Calculated properties

| formula | symmetry | system | theory | remark | result |
|---|---|---|---|---|---|
| BaYAuTeSe2 | Cmcm | holes | r2SCAN + spin-orbit coupling | The undoped crystal's own electrons and holes change the coefficient by 10 μV/K or more up to 10¹⁸ per cm³ at 900 K, and the second set's often at heavier doping and lower temperature too. Those values hang on the gap, and on giving electrons and holes the same relaxation time. r2SCAN usually makes a gap too narrow. HSE06 gives these bands a gap of 1.43 eV | 600 K Seebeck coefficient when doped to 1e+18 carriers per cubic centimeter 561 μV/K; 600 K Seebeck coefficient when doped to 1e+19 carriers per cubic centimeter 364 μV/K; 600 K Seebeck coefficient when doped to 1e+20 carriers per cubic centimeter 176 μV/K; 600 K Seebeck coefficient when doped to 1e+21 carriers per cubic centimeter 56 μV/K |
| orthorhombic Hg(NH$_2$)Cl (mercury amide chloride) | Pmma | negative charge carriers (e⁻) | HSE06 + spin-orbit coupling | - | 600 K Seebeck coefficient when doped to 1e+18 carriers per cubic centimeter -513 μV/K; 600 K Seebeck coefficient when doped to 1e+19 carriers per cubic centimeter -316 μV/K; 600 K Seebeck coefficient when doped to 1e+20 carriers per cubic centimeter -137 μV/K |
| rhombohedral Sr$_3$GeN$_3$ | R$\bar{3}$ | positive charge carriers (holes) | r2SCAN + spin-orbit coupling | The undoped crystal's own electrons and holes change the coefficient by 10 μV/K or more up to 10¹⁹ per cm³ at 600 K and up to 10²⁰ at 900 K, and the second set's often at heavier doping and lower temperature too. Those values, of which some even have their sign reversed, hang on the gap, and on giving electrons and holes the same relaxation time. r2SCAN usually makes a gap too narrow. HSE06 gives these bands a gap of 0.79 eV | 600 K Seebeck coefficient when doped to 1e+18 carriers per cubic centimeter 67 μV/K; 600 K Seebeck coefficient when doped to 1e+19 carriers per cubic centimeter 412 μV/K; 600 K Seebeck coefficient when doped to 1e+20 carriers per cubic centimeter 288 μV/K; 600 K Seebeck coefficient when doped to 1e+21 carriers per cubic centimeter 108 μV/K |
| Cu2MgSnSe4 | I-42m | electrons | HSE06 + spin-orbit coupling | - | 600 K Seebeck coefficient when doped to 1e+18 carriers per cubic centimeter -332 μV/K; 600 K Seebeck coefficient when doped to 1e+19 carriers per cubic centimeter -155 μV/K; 600 K Seebeck coefficient when doped to 1e+20 carriers per cubic centimeter -66 μV/K |
| monoclinic TiZrCa$_2$O$_6$ | P2$_1$/c | positive charge carriers (holes) | r2SCAN + spin-orbit coupling | - | 600 K Seebeck coefficient when doped to 1e+18 carriers per cubic centimeter 868 μV/K; 600 K Seebeck coefficient when doped to 1e+19 carriers per cubic centimeter 670 μV/K; 600 K Seebeck coefficient when doped to 1e+20 carriers per cubic centimeter 472 μV/K; 600 K Seebeck coefficient when doped to 1e+21 carriers per cubic centimeter 280 μV/K |
| NaYS2 | R-3m | electrons | r2SCAN + spin-orbit coupling | - | 600 K Seebeck coefficient when doped to 1e+18 carriers per cubic centimeter -632 μV/K; 600 K Seebeck coefficient when doped to 1e+19 carriers per cubic centimeter -434 μV/K; 600 K Seebeck coefficient when doped to 1e+20 carriers per cubic centimeter -241 μV/K; 600 K Seebeck coefficient when doped to 1e+21 carriers per cubic centimeter -87 μV/K |
| Ba2TbSbO6 | Fm-3m | holes | hybrid DFT (HSE06) | - | 600 K Seebeck coefficient when doped to 1e+18 carriers per cubic centimeter 814 μV/K; 600 K Seebeck coefficient when doped to 1e+19 carriers per cubic centimeter 616 μV/K; 600 K Seebeck coefficient when doped to 1e+20 carriers per cubic centimeter 418 μV/K; 600 K Seebeck coefficient when doped to 1e+21 carriers per cubic centimeter 221 μV/K |
| hexagonal Hg$_3$AsS$_4$Cl | P6$_3$mc | negative charge carriers (e⁻) | r2SCAN + spin-orbit coupling | - | 600 K Seebeck coefficient when doped to 1e+18 carriers per cubic centimeter -510 μV/K; 600 K Seebeck coefficient when doped to 1e+19 carriers per cubic centimeter -313 μV/K; 600 K Seebeck coefficient when doped to 1e+20 carriers per cubic centimeter -129 μV/K |